Simulation summary

With MACE-MPA-0 (machine-learned potential), we obtain for Ni$_{3}$RuPt$_{2}$ intermetallic (C2/m) a polycrystalline shear modulus in the Voigt-Reuss-Hill approximation of 103.1 GPa, a Hill-averaged Young's modulus of 269.2 GPa and a Poisson's ratio (Voigt–Reuss–Hill average) of 0.305.

With PET-OMat-S+D3(BJ) (machine-learned potential), we obtain for Cs$_{2}$Ga$_{2}$TeS$_{3}$ (P1) a polycrystalline shear modulus in the Voigt-Reuss-Hill approximation of 7.73 GPa, a Hill-averaged Young's modulus of 19.95 GPa, a maximum phonon frequency at Γ (simulation cell) of 365.1 cm^-1, a formation energy referenced to the C2/c phases of CsGaS$_{2}$ and CsGaTe$_{2}$ of 5.360 meV/atom, a Poisson's ratio (Voigt–Reuss–Hill average) of 0.290 and an isotropic aggregate V$_{P}$ of 2.578 km s⁻¹.

Calculations on W$_{3}$ZrGeSi$_{4}$ (Cm) with MACE-MPA-0 (machine-learned potential) yield a polycrystalline shear modulus in the Voigt-Reuss-Hill approximation of 86.85 GPa, a Hill-averaged Young's modulus of 225.5 GPa, a maximum phonon frequency at Γ (simulation cell) of 353.6 cm^-1, a formation energy referenced to the C2/m phases of W$_{3}$Ge$_{2}$Si$_{4}$ and W$_{3}$Zr$_{2}$Si$_{4}$ of -2.644 meV/atom, a Poisson's ratio (Voigt–Reuss–Hill average) of 0.298 and an isotropic aggregate V$_{P}$ of 5.444 km s⁻¹.

With SevenNet-0 (machine-learned potential), we obtain for HfTi2Ni3Sn3 (Imm2) a polycrystalline shear modulus in the Voigt-Reuss-Hill approximation of 40.22 GPa, a Hill-averaged Young's modulus of 109.5 GPa and a maximum phonon frequency at Γ (simulation cell) of 218.5 cm^-1.

With SevenNet-l3i5 (machine-learned potential), we obtain for hafnium titanium carbide (Hf$_{2}$Ti$_{6}$C$_{5}$) (R$\bar{3}$m) a polycrystalline shear modulus in the Voigt-Reuss-Hill approximation of 83.09 GPa, a Hill-averaged Young's modulus of 213.1 GPa, a C11 of 287.9 GPa, a C12 of 106.2 GPa, a C13 of 101.2 GPa and a C33 of 275.3 GPa.

With MACE-MPA-0 (machine-learned potential), we obtain for barium cadmium oxide (BaCd$_{3}$O$_{4}$) (Pm$\bar{3}$m) a polycrystalline shear modulus in the Voigt-Reuss-Hill approximation of 48.31 GPa, a Hill-averaged Young's modulus of 126.2 GPa, a Poisson's ratio (Voigt–Reuss–Hill average) of 0.306, an isotropic aggregate V$_{P}$ of 4.954 km s⁻¹, a v$_{t}$ (polycrystal) of 2.617 km s⁻¹ and a θ$_{D}$ from elastic constants of 346.8 K.

Calculations on ordered InP$_{0.75}$Sb$_{0.25}$ (I$\bar{4}$2m) with GFN1-xTB (tight binding) yield a polycrystalline shear modulus in the Voigt-Reuss-Hill approximation of 18.35 GPa, a Hill-averaged Young's modulus of 50.18 GPa, a C11 of 80.49 GPa, a C12 of 54.55 GPa, a C13 of 54.62 GPa and a C33 of 78.53 GPa.

Calculations on TiVO4 (Cmcm) with SevenNet-0 (machine-learned potential) yield a polycrystalline shear modulus in the Voigt-Reuss-Hill approximation of 28.83 GPa, a Hill-averaged Young's modulus of 77.11 GPa, a maximum phonon frequency at Γ (simulation cell) of 776.1 cm^-1, a Poisson's ratio (Voigt–Reuss–Hill average) of 0.337, an isotropic aggregate V$_{P}$ of 5.711 km s⁻¹ and a v$_{t}$ (polycrystal) of 2.831 km s⁻¹.

Calculations on barium lead zinc oxide (BaPb$_{2}$Zn$_{3}$O$_{6}$) (C2) with MACE-MPA-0 (machine-learned potential) yield a polycrystalline shear modulus in the Voigt-Reuss-Hill approximation of 22.74 GPa, a Hill-averaged Young's modulus of 62.26 GPa, a maximum phonon frequency at Γ (simulation cell) of 529.6 cm^-1, a Poisson's ratio (Voigt–Reuss–Hill average) of 0.369, an isotropic aggregate V$_{P}$ of 3.957 km s⁻¹ and a v$_{t}$ (polycrystal) of 1.805 km s⁻¹.

Calculations on GeSnSi$_{2}$O$_{8}$ (Pmmm) with SevenNet-0 (machine-learned potential) yield a polycrystalline shear modulus in the Voigt-Reuss-Hill approximation of 125.0 GPa, a Hill-averaged Young's modulus of 318.6 GPa, a maximum phonon frequency at Γ (simulation cell) of 904.1 cm^-1 and a formation energy referenced to the Pmmm phases of GeSi$_{3}$O$_{8}$ and GeSn$_{3}$O$_{8}$ of 122.0 meV/atom.

Calculations on ordered Ba$_{0.5}$Sr$_{0.5}$ (Pm$\bar{3}$m) with PET-OMAD-S (machine-learned potential) yield a polycrystalline shear modulus in the Voigt-Reuss-Hill approximation of 5.44 GPa, a Hill-averaged Young's modulus of 13.79 GPa, a ΔE$_{mix}$ vs. Im$\bar{3}$m Sr and Im$\bar{3}$m Ba of 1.354 meV/atom and a Poisson's ratio (Voigt–Reuss–Hill average) of 0.269.

With MACE-MPA-0 (machine-learned potential), we obtain for Mo$_{3}$Mn$_{3}$Pt$_{2}$ intermetallic (P$\bar{6}$m2) a polycrystalline shear modulus in the Voigt-Reuss-Hill approximation of 74.79 GPa, a Hill-averaged Young's modulus of 195.5 GPa, a C11 of 281.2 GPa, a C12 of 141.3 GPa, a C13 of 97.46 GPa and a C33 of 288.6 GPa.

Calculations on PbSb2O6 (P-31m) with r²SCAN yield a polycrystalline shear modulus in the Voigt-Reuss-Hill approximation of 48.48 GPa, a Hill-averaged Young's modulus of 126.4 GPa, a C11 of 241.7 GPa, a C12 of 118.3 GPa, a C13 of 62.13 GPa and a C33 of 108.3 GPa.

Calculations on ZrNbCN (P3m1) with PET-OMAD-S (machine-learned potential) yield a polycrystalline shear modulus in the Voigt-Reuss-Hill approximation of 144.4 GPa, a Hill-averaged Young's modulus of 363.6 GPa, a C11 of 459.3 GPa, a C12 of 158.6 GPa, a C13 of 128.5 GPa and a C33 of 509.6 GPa.

Calculations on CN2Nb2W (P3m1, no. 156) with PET-OMAD-S (machine-learned potential) yield a polycrystalline shear modulus in the Voigt-Reuss-Hill approximation of 202.8 GPa, a Hill-averaged Young's modulus of 502.1 GPa, a C11 of 557.0 GPa, a C12 of 184.2 GPa, a C13 of 171.4 GPa and a C33 of 717.7 GPa.

With GGA-PBEsol, we obtain for barium zirconium tin oxide (Ba$_{2}$ZrSnO$_{6}$) (P4/mmm) a polycrystalline shear modulus in the Voigt-Reuss-Hill approximation of 96.20 GPa, a Hill-averaged Young's modulus of 240.1 GPa, a C11 of 286.9 GPa, a C12 of 107.4 GPa, a C13 of 85.21 GPa and a C33 of 300.0 GPa.

Calculations on copper gallium disulfide (P3m1) with MACE-MPA-0 (machine-learned potential) yield a polycrystalline shear modulus in the Voigt-Reuss-Hill approximation of 25.00 GPa, a Hill-averaged Young's modulus of 66.70 GPa, a C11 of 106.2 GPa, a C12 of 56.60 GPa, a C13 of 38.76 GPa and a C33 of 123.2 GPa.

Calculations on scandium vanadium nitride (Sc$_{2}$VN$_{3}$) (P$\bar{3}$m1) with PET-MAD-S 1.6 (machine-learned potential) yield a polycrystalline shear modulus in the Voigt-Reuss-Hill approximation of 168.8 GPa, a Hill-averaged Young's modulus of 411.6 GPa, a C11 of 466.4 GPa, a C12 of 145.9 GPa, a C13 of 127.9 GPa and a C33 of 460.8 GPa.

Calculations on YInSi$_{2}$O$_{7}$ (C2) with MACE-MPA-0 (machine-learned potential) yield a polycrystalline shear modulus in the Voigt-Reuss-Hill approximation of 58.54 GPa, a Hill-averaged Young's modulus of 153.6 GPa, a maximum phonon frequency at Γ (simulation cell) of 1027 cm^-1, a formation energy referenced to the C2/m phases of In$_{2}$Si$_{2}$O$_{7}$ and Y$_{2}$Si$_{2}$O$_{7}$ of 8.688 meV/atom, a Poisson's ratio (Voigt–Reuss–Hill average) of 0.312 and an isotropic aggregate V$_{P}$ of 7.019 km s⁻¹.

Calculations on Ta2Mo2CN (I-4m2) with SevenNet-l3i5 (machine-learned potential) yield a polycrystalline shear modulus in the Voigt-Reuss-Hill approximation of 81.60 GPa, a Hill-averaged Young's modulus of 218.4 GPa, a C11 of 477.0 GPa, a C12 of 118.1 GPa, a C13 of 149.2 GPa and a C33 of 284.3 GPa.

With MACE-MPA-0 (machine-learned potential), we obtain for TaWGe$_{2}$Si$_{2}$ (Cm) a polycrystalline shear modulus in the Voigt-Reuss-Hill approximation of 131.7 GPa, a Hill-averaged Young's modulus of 320.8 GPa, a maximum phonon frequency at Γ (simulation cell) of 333.4 cm^-1, a formation energy referenced to the Cm phases of WGeSi and TaGeSi of 2.092 meV/atom, a Poisson's ratio (Voigt–Reuss–Hill average) of 0.218 and an isotropic aggregate V$_{P}$ of 5.890 km s⁻¹.

Calculations on titanium niobium silicide (TiNbSi$_{4}$) (Amm2) with PET-MAD-S 1.6 (machine-learned potential) yield a polycrystalline shear modulus in the Voigt-Reuss-Hill approximation of 94.18 GPa and a Hill-averaged Young's modulus of 230.7 GPa.

Calculations on ordered NbAs$_{1.5}$P$_{0.5}$ (Cm) with GGA-PBEsol yield a polycrystalline shear modulus in the Voigt-Reuss-Hill approximation of 98.54 GPa, a Hill-averaged Young's modulus of 240.5 GPa, a Poisson's ratio (Voigt–Reuss–Hill average) of 0.220, an isotropic aggregate V$_{P}$ of 6.226 km s⁻¹, a v$_{t}$ (polycrystal) of 3.729 km s⁻¹ and a θ$_{D}$ from elastic constants of 475.4 K.

With MACE-MPA-0 (machine-learned potential), we obtain for Ta2NbCN2 (Amm2) a polycrystalline shear modulus in the Voigt-Reuss-Hill approximation of 92.58 GPa, a Hill-averaged Young's modulus of 250.5 GPa, a Poisson's ratio (Voigt–Reuss–Hill average) of 0.353, an isotropic aggregate V$_{P}$ of 5.866 km s⁻¹, a v$_{t}$ (polycrystal) of 2.796 km s⁻¹ and a θ$_{D}$ from elastic constants of 414.1 K.

With PET-OMat-S (machine-learned potential), we obtain for nickel platinum arsenide (NiPt$_{3}$As$_{8}$) (R$\bar{3}$) a polycrystalline shear modulus in the Voigt-Reuss-Hill approximation of 69.39 GPa, a Hill-averaged Young's modulus of 176.9 GPa, a maximum phonon frequency at Γ (simulation cell) of 283.2 cm^-1, a formation energy referenced to the Pa$\bar{3}$ phases of PtAs$_{2}$ and NiAs$_{2}$ of 12.44 meV/atom, a Poisson's ratio (Voigt–Reuss–Hill average) of 0.275 and an isotropic aggregate V$_{P}$ of 4.837 km s⁻¹.

With GGA-PBEsol, we obtain for Cd$_{2}$HgSeTe$_{2}$ (P3m1) (remark: doubtful) a polycrystalline shear modulus in the Voigt-Reuss-Hill approximation of 13.28 GPa, a Hill-averaged Young's modulus of 36.19 GPa, a C11 of 64.93 GPa, a C12 of 36.84 GPa, a C13 of 29.99 GPa and a C33 of 70.92 GPa.

With SevenNet-l3i5 (machine-learned potential), we obtain for Na2Ta2S5O (I4/mmm) a polycrystalline shear modulus in the Voigt-Reuss-Hill approximation of 34.79 GPa, a Hill-averaged Young's modulus of 93.50 GPa and a maximum phonon frequency at Γ (simulation cell) of 744.2 cm^-1.

Calculations on Sn2GeSe6 (P-31m) with PBE+D3(BJ) yield a polycrystalline shear modulus in the Voigt-Reuss-Hill approximation of 19.66 GPa, a Hill-averaged Young's modulus of 49.73 GPa, a C11 of 109.5 GPa, a C12 of 30.49 GPa and a C13 of 16.36 GPa.

Calculations on Fe$_{3}$Ni$_{4}$ intermetallic (C2/m) with SevenNet-0 (machine-learned potential) yield a polycrystalline shear modulus in the Voigt-Reuss-Hill approximation of 39.36 GPa, a Hill-averaged Young's modulus of 101.3 GPa, a Poisson's ratio (Voigt–Reuss–Hill average) of 0.287, an isotropic aggregate V$_{P}$ of 3.902 km s⁻¹, a v$_{t}$ (polycrystal) of 2.132 km s⁻¹ and a θ$_{D}$ from elastic constants of 318.1 K.

Calculations on CsK3Cl4 (Im-3m) with LDA yield a polycrystalline shear modulus in the Voigt-Reuss-Hill approximation of 15.36 GPa, a Hill-averaged Young's modulus of 38.87 GPa, a maximum phonon frequency at Γ (simulation cell) of 182.1 cm^-1, a formation energy referenced to the Pm$\bar{3}$m phases of CsCl and KCl of 36.05 meV/atom, a Poisson's ratio (Voigt–Reuss–Hill average) of 0.265 and an isotropic aggregate V$_{P}$ of 3.940 km s⁻¹.

Calculations on NaSbO2 (C2/c) with MACE-MPA-0 (machine-learned potential) yield a polycrystalline shear modulus in the Voigt-Reuss-Hill approximation of 18.91 GPa, a Hill-averaged Young's modulus of 48.45 GPa, a maximum phonon frequency at Γ (simulation cell) of 560.7 cm^-1, a Poisson's ratio (Voigt–Reuss–Hill average) of 0.281, an isotropic aggregate V$_{P}$ of 3.688 km s⁻¹ and a v$_{t}$ (polycrystal) of 2.036 km s⁻¹.

With GFN1-xTB (tight binding), we obtain for HfGeSi$_{4}$N$_{8}$ (Pm) a polycrystalline shear modulus in the Voigt-Reuss-Hill approximation of 54.66 GPa, a Hill-averaged Young's modulus of 141.6 GPa, a maximum phonon frequency at Γ (simulation cell) of 986.1 cm^-1, a formation energy referenced to the Pm phases of GeSi$_{2}$N$_{4}$ and HfSi$_{2}$N$_{4}$ of -130.7 meV/atom, a Poisson's ratio (Voigt–Reuss–Hill average) of 0.295 and an isotropic aggregate V$_{P}$ of 6.313 km s⁻¹.